Compound; Space group; System; Functional; Result
SnGe5Si2; I-4; -; OFR2; formation energy 0.0 eV/atom
RhNiAl2; Fm-3m; (110) surface, 12.4 Å film; HSE03+SOC; work function 4.9 eV
VNiGa; P-6m2; Pb substituting for Ga, 1 in 12; GGA-PBEsol; density of states within about 0.4 eV of the Fermi level 1.035 states/eV per atom
LiMgCl2Br; P2_1/m; (010) slab, thickness t = 11.3 Å; HSE; calculated smallest direct gap 5.944 eV